When O-site As in ZnInGaO4 (space group #160) (uncharged defect, 1 unpaired electron, oxygen position with 1 Ga and 3 Zn in the first shell, ordered lattice) is calculated with HSE06, the on-site force constant of As along the softest direction is 9.6 eV/Å², the on-site force constant of As along the intermediate principal axis is 13.7 eV/Å² and the on-site IFC of As (stiffest axis) is 13.8 eV/Å².